Co1 F6 Rh1 in #5 by r²SCAN+U → electrons per atom (filled shells, Co 3d) 7.0, band centre from the valence band top (filled shells, Co 3d) -2.84 eV, electrons per atom (filled shells, Rh 4d) 6.7, band centre from the valence band top (filled shells, Rh 4d) -3.15 eV, electrons per atom (filled shells, F 2p) 5.6, band centre from the valence band top (filled shells, F 2p) -4.10 eV
Mo5 Nb6 Ta1 in #65 by r2SCAN meta-GGA → electrons per atom (filled shells, Ta 5d) 3.9, band centre from the Fermi level (filled shells, Ta 5d) -1.80 eV, electrons per atom (filled shells, Nb 4d) 4.2, band centre from the Fermi level (filled shells, Nb 4d) -2.00 eV, electrons per atom (filled shells, Mo 4d) 5.3, band centre from the Fermi level (filled shells, Mo 4d) -1.93 eV
Ag1 Rh2 Sc4 in #166 by r2SCAN meta-GGA → electrons per atom (filled shells, Sc 3d) 1.8, band centre from the Fermi level (filled shells, Sc 3d) -1.96 eV, electrons per atom (filled shells, Rh 4d) 8.5, band centre from the Fermi level (filled shells, Rh 4d) -2.79 eV, electrons per atom (filled shells, Ag 4d) 9.7, band centre from the Fermi level (filled shells, Ag 4d) -5.79 eV
K1 O2 Pb1 in #2 by r2SCAN meta-GGA → electrons per atom (filled shells, O 2p) 5.0, band centre from the valence band top (filled shells, O 2p) -1.76 eV